With HSE06@PBE, we obtain for a sheet of Mo3SeS5 (remark: doubtful) an ionization potential of 6.09 eV.
With DFT (PBE), we obtain for a MgPtO₂(112̄0) slab (R3̄m, no. 166) (4.5 Å film) a work function of 4.44 eV.
With DFT (PBE), we obtain for a rutile magnesium fluoride(001) slab (7.7 Å film) a surface energy of 0.98 J/m².
Calculations on a two-dimensional structure of SnGeBi₄Se₈ (Cm, no. 8) (2 layers) with DFT-LDA (remark: doubtful) yield a work function of 5.78 eV.
With DFT (PBEsol), we obtain for nitrogen replacing oxygen (N_{O}) (next to 2 Al and 2 Y) in yttrium orthoaluminate (R32, no. 155) (16.7% N) a theoretical widest gap near the Fermi level of 2.810 eV and a theoretical gap between filled and empty levels of 0.256 eV.
Calculations on BaSnGe₂ (Cmcm, no. 63) with revPBE+D3(BJ) yield a formation energy of -0.42 eV per atom.
With MACE-MPA-0+D3(BJ) (machine-learned potential), we obtain for a neutral magnesium vacancy (V_{Mg}) in MgCdF₄ (P4/mmm, no. 123) (24-atom cell, from the pure elements) a formation energy of 10.99 eV.
With DFT (PBE), we obtain for a neutral germanium vacancy (V_{Ge}) (8-fold site) in PtNiGeSi (Pm, no. 6) (32-atom cell) a density of states within about 0.4 eV of the Fermi level of 0.318 states/eV per atom.
With DFT (r2SCAN), we obtain for a (110) film of CaAu2Cd (about 7 Å thick) a theoretical band gap of 0.00 eV.
Calculations on Li3Zn2SbO6 (C2/m) with DFT (PBE) yield a shortest distance between two atoms of 2.018 Å.
With DFT (PBE), we obtain for a (001)-oriented surface of austenite (iron) (7.0 Å film) (remark: not the ground state) a mean distance to the nearest neighbour of 2.463 Å and a shortest distance between two atoms of 2.463 Å.
Calculations on zinc replacing copper (Zn_{Cu}) in cuprite (cuprous oxide) (1 in 16) with PBE+U yield a theoretical widest gap near the Fermi level of 0.467 eV and a theoretical gap between filled and empty levels of 0.000 eV. When undoped Cu2O (cuprite, Pn-3m) is measured, the band gap is 2.2 eV.